DFT results

rMS-RPBEl gives Al$_2$SSe$_2$(100) surface (Imm2, No. 44) (11.4 Å thick) a calculated E$_g$ of 2.83 eV. BEEF-vdW predicts that bismuth incorporated on the titanium sublattice in K$_2$HTiF$_7$ (P2$_1$/m, No. 11) (1 out of 4) (remark: doubtful: it includes the strain energy of another functional's geometry) has an energy of substitution of 7.29 eV.